First-principles data

Crystal, Space group, Theory, Remark, Highest phonon wavenumber at q = 0 (without LO–TO splitting) [1/cm]
SnHgSeTe, "P6₃mc, hexagonal", vdW-DF, without LO-TO splitting, 163